1. PdNi3Cr3 (P4/mmm): r2SCAN formation energy from the elements 0.00 eV per atom
2. gray arsenic: LDA formation energy from the elements 0.00 eV per atom [measured: As (yellow): formation enthalpy 14.6 kJ/mol (298 K)]
3. Mn2Ca3Si4O14 (C2/c): r2SCAN+U formation energy from the elements -3.04 eV per atom
4. Pd5CoTe4 (I222): r2SCAN formation energy from the elements -0.28 eV per atom
5. GaFe2Rb3O6 (P222_1): r2SCAN formation energy from the elements -1.85 eV per atom
6. SiB2O5 (P212121): r2SCAN formation energy from the elements -2.64 eV per atom
7. GaBiBa2O6 (Fm-3m): r2SCAN formation energy from the elements -2.16 eV per atom
8. CuPdMg (I4/mmm): r2SCAN formation energy from the elements -0.30 eV per atom